Simulation summary

wurtzite AlN, O substitutional on N neighboring the H interstitial, charge 0, atom: O with 4 Al at 1.86 to 2.02 Å, part of the defect by PBEsol ΔSCF on r2SCAN geometries (remark: such values missed their lab check) -> O 1s core-level binding energy shift relative to substitutional O on the N site in charge state +1 -1.00 eV